| formula | symmetry | method | result |
|---|---|---|---|
| Mn3Sn(PO4)6 | P1 | r2SCAN+U | largest spin moment within a sphere 2.56 μB |
| EuY3(PO4)4 | Cm | r2SCAN meta-GGA | largest spin moment within a sphere 5.92 μB |
| CrIr2Zn2 | I4/mmm | r2SCAN meta-GGA | largest spin moment within a sphere 2.42 μB |
| gadolinium aluminum garnet (Gd3Al5O12) | - | r2SCAN meta-GGA | largest spin moment within a sphere 6.87 μB; best other order less best altermagnet 0.0 meV per magnetic atom |